Computed values

According to r2SCAN+rVV10, GaEt3 adsorbed on amorphous SiO2 with 4.1 OH per nm² (coverage 0.69 per nm², intact) (remark: this method missed its lab check; one small patch, and a learned potential made the glass; the surface is metastable, as it has a lower form) has an E_ads (negative for stable adsorption) of -0.94 eV.